At the rVV10 level, tetragonal ZrCl4 [I-42m, #121] shows a lowest optical phonon at the zone centre (negative if imaginary) of 68.98 cm⁻¹.
According to SevenNet-0 (machine-learned potential), hexagonal Hf4CuGaC2 [P-6m2, #187] has a lowest optical phonon at the zone centre (negative if imaginary) of 38.31 cm⁻¹.
At the PET-MAD-S 1.6 (machine-learned potential) level, rhombohedral Zr2VMo2 [R-3m, #166] (lattice fixed to that of Ti2VMo2) shows a lowest optical phonon at the zone centre (negative if imaginary) of 157.2 cm⁻¹.
At the MACE-MPA-0 (machine-learned potential) level, monoclinic AgPt2Si [C2/m, #12] shows a lowest optical phonon at the zone centre (negative if imaginary) of 51.27 cm⁻¹.
At the DFT (r2SCAN) level, trigonal GeSi5 [P3m1, #156] (at a pressure of 1.5 GPa) shows a lowest optical phonon at the zone centre (negative if imaginary) of 89.54 cm⁻¹, a mean lattice thermal conductivity at 300 K of 75.30 W/(m K), a lattice thermal conductivity across the c axis at 300 K of 84.76 W/(m K) and a mean lattice thermal conductivity at 300 K with a single isotope of each element of 85.37 W/(m K).
At the DFT-PBEsol level, tetragonal CuInSn [P4_2/mmc, #131] shows a lowest optical phonon at the zone centre (negative if imaginary) of 65.16 cm⁻¹, a resistivity from phonons at 300 K (in the basal plane) of 7.245 μΩ cm, a resistivity from phonons at 300 K (along c) of 8.029 μΩ cm, an electron-phonon coupling constant λ of 0.389 and an electrons' mean free path at 300 K of 13.73 nm.
At the DFT (r2SCAN) level, Pb3ZnS2Se2 [R3m] shows a lowest optical phonon at the zone centre (negative if imaginary) of -30.15 cm⁻¹.
According to DFT (r2SCAN), orthorhombic ordered YSc0.5In0.5N2 [Cmmm, #65] (uniaxial strain ∥ [010]: -3%, transverse dimensions constant) has a lowest optical phonon at the zone centre (negative if imaginary) of 99.00 cm⁻¹.